Simulation summary

Formula, System, Method, Ni–N(ammine) bond distance [Å], Ni–OH bond length [Å], min. Ni–water bond length [Å], max. nickel–water bond length r(Ni–Ow) [Å]
[Ni(NH3)3(OH)(H2O)2]⁺ cation in water, "octahedral, triplet", B3LYP-D4/C-PCM with no outer waters, 2.094, 2.060, 2.256, 2.264